1. InAl3As4 [P-43m], interstitial F, an ordered alloy: HSE06 hybrid DFT (remark: a lower state may be missing; this method missed its lab check) maximum stable charge state 1 e, lowest thermodynamically stable charge state -1 e